{"formula": "monoclinic Pd6Ca2Sb", "sg": "C2/m", "case": "(100) surface plane, slab: large", "xc": "RPBE", "adsorption energy of atomic hydrogen at the GGA-RPBE level [eV]": -0.558}
{"formula": "orthorhombic Au2BaSiSe4", "sg": "I222", "xc": "r2SCAN+rVV10", "bulk modulus B [GPa]": 35}
{"formula": "monoclinic Hg3SeS2", "sg": "Cc", "case": "interstitial H atom (H_{i})", "xc": "the study of a defect in HSE06 (with r2SCAN+rVV10's lattice and size correction)", "HSE06 defect formation energy of interstitial hydrogen in the +1 charge state (Fermi level at the VBM, H2 gas reservoir) [eV]": 0.25}
{"formula": "cubic AuReTa6", "sg": "Pm-3", "case": "(221) surface plane", "xc": "r2SCAN+rVV10", "WF [eV]": 4.03}
{"formula": "orthorhombic MoWO6", "sg": "Amm2", "xc": "DFT (r2SCAN)", "calculated smallest direct band-gap energy Eg,dir [eV]": 1.92}
{"formula": "orthorhombic Co3Zr2Si5", "sg": "Ibam", "case": "(101) surface plane", "xc": "DFT (r2SCAN)", "surface energy [J m⁻²]": 1.73}
{"formula": "CdTi3N2", "sg": "P63/mmc", "case": "(10-11) surface", "xc": "DFT (r2SCAN)", "surface energy [J m⁻²]": 1.83}
{"formula": "K2TeI2Cl4", "sg": "I4/m", "xc": "r2SCAN+rVV10", "bulk modulus B [GPa]": 14}